Simulation summary

When L12 MgAg3 is calculated with RPBE (remark: not checked against measurements), the squared Drude plasma energy is 73.1 eV².